[DFT-PBE] VS2 (P42/mnm), (100) surface, 17.0 Å film (remark: doubtful: it includes the strain energy of another functional's geometry): surface energy σ = 0.26 J/m2
[DFT-PBEsol] IrSnO₄ (I4₁md), (110) face, 9.3 Å film: surface energy σ = 1.57 J/m2
[PET-OMat-S (machine-learned potential)] CuPt-ordered InGaP2 (R3m), (11-20) surface, 6.0 Å film: surface energy σ = 0.64 J/m2
[DFT-PBE] Ta3CN2 (Amm2), (010) surface, 18.4 Å film: surface energy σ = 3.04 J/m2
[SCAN] SnGeN2 (Ima2), (010) surface, 11.5 Å film (remark: doubtful: it includes the strain energy of another functional's geometry): surface energy σ = 1.21 J/m2
[MEAM (force field)] B2 CuPd, (110) face, 10.5 Å film: surface energy σ = 1.49 J/m2
[DFT (r2SCAN)] TiLi₂O₃ (Immm), (010) face, 7.9 Å film (remark: doubtful: it includes the strain energy of another functional's geometry): surface energy σ = 0.61 J/m2
[revPBE+D3] ordered Ge₀.₅Si₀.₅O₂ (P2₁/c), (010) face, 4.4 Å film (remark: doubtful: it includes the strain energy of another functional's geometry): surface energy σ = 1.23 J/m2
[LAK] KSbS₂ (C2/c), (001) face, 5.8 Å film (remark: doubtful: it includes the strain energy of another functional's geometry): surface energy σ = 0.15 J/m2
[PET-OMat-S (machine-learned potential)] MoHfC (P3m1), (11-20) face, 6.3 Å film: surface energy σ = 2.60 J/m2
[DFT (r2SCAN)] GeSc₂Se₂Te₂ (Imm2), (010) face, 11.4 Å film (remark: doubtful: it includes the strain energy of another functional's geometry): surface energy σ = 0.24 J/m2
[DFT (LDA)] VTiC₂ (R-3m), (10-10) face, 3.5 Å film (remark: doubtful: it includes the strain energy of another functional's geometry): surface energy σ = 3.54 J/m2
[DFT (r2SCAN)] cristobalite SiO₂ (P4₁2₁2), (100) face, 5.0 Å film: surface energy σ = 0.82 J/m2; vs measured: SiO2 (phase not stated): mean surface energy = 0.287 J/m² (surface free energy in vacuo)
[Buckingham (force field)] TiO₂ (Pnma), (001) face, 9.0 Å film: surface energy σ = 0.74 J/m2; vs measured: TiO2 (rutile, P42/mnm): mean surface energy = 2.2 J/m² (anhydrous surface)
[DFT (r2SCAN)] Pd₄Se (P-42₁c), (001) face, 8.5 Å film (remark: doubtful: it includes the strain energy of another functional's geometry): surface energy σ = 1.25 J/m2
[PBE+D3] GaInBP₃ (P3m1), (11-20) face, 3.7 Å film (remark: doubtful: it includes the strain energy of another functional's geometry): surface energy σ = 0.42 J/m2
[WC] rock-salt PbTe (Fm-3m), (001) surface, 6.4 Å film: surface energy σ = 0.22 J/m2
[MACE-MPA-0 (machine-learned potential)] face-centered cubic Ir, (001) face, 9.6 Å film: surface energy σ = 2.86 J/m2
[RPBE] Al₄Ni₃ (C2/m), (001) face, 6.2 Å film (remark: doubtful: it includes the strain energy of another functional's geometry): surface energy σ = 2.07 J/m2
[PET-OMat-S (machine-learned potential)] Al₄NbTi (Amm2), (010) face, 5.9 Å film: surface energy σ = 1.87 J/m2
[PET-OMat-S (machine-learned potential)] NaRbClI (P4mm), (110) face, 6.5 Å film: surface energy σ = 0.09 J/m2
[WC] CaRb₂H₄ (I4/mmm), (001) face, 14.6 Å film (remark: doubtful: it includes the strain energy of another functional's geometry): surface energy σ = 0.13 J/m2
[rigid-ion Morse (force field)] ordered Mg₀.₆Zn₀.₄O (C2/m), (100) face, 4.4 Å film: surface energy σ = 2.89 J/m2
[vdW-DF-C09] o-RuZrP, (010) face, 3.9 Å film (remark: doubtful: it includes the strain energy of another functional's geometry): surface energy σ = 2.71 J/m2
[DFT-PBE] ordered Cd₀.₅Zn₀.₅S (P3m1), (11-20) face, 6.0 Å film: surface energy σ = 0.32 J/m2
[EAM (force field)] L10 AuPd (P4/mmm), (110) face, 8.0 Å film: surface energy σ = 1.32 J/m2
[DFT-PBE] B20 NiSi (P213), (001) surface, 6.7 Å film (remark: doubtful: it includes the strain energy of another functional's geometry): surface energy σ = 0.83 J/m2
[DFT (LDA)] PbFCl-type YOCl, (100) face, 7.8 Å film (remark: doubtful: it includes the strain energy of another functional's geometry): surface energy σ = 1.02 J/m2
[DFT-PBE] α-GeTe (R3m), (11-20) surface, 10.6 Å film: surface energy σ = 0.28 J/m2
[DFT (LDA)] PdCo₂ (P-3m1), (11-20) face, 5.3 Å film (remark: doubtful: it includes the strain energy of another functional's geometry): surface energy σ = 2.67 J/m2
[PET-MAD-S 1.6+D3(BJ) (machine-learned potential)] ordered AgBr₀.₅I₀.₅ (R3m), (11-20) face, 4.5 Å film: surface energy σ = 0.20 J/m2
[DFT-PBEsol] Cu₄Co (C2/m), (100) face, 3.7 Å film: surface energy σ = 2.02 J/m2